DFT results

Q: What does DFT (r2SCAN) give for (10-10) cleavage of HfB2 (hafnium diboride) in No. 191 (AlB2 prototype) (remark: this method missed its lab check; r2SCAN probably overstates the clean faces' magnetism; leaves out plastic flow and lattice trapping)?
A: The minimum Griffith mode-I fracture toughness over crack-front directions is 2.12 MPa m^0.5 and the highest mode-I Griffith critical stress intensity KG among all crack-front directions is 2.16 MPa m^0.5.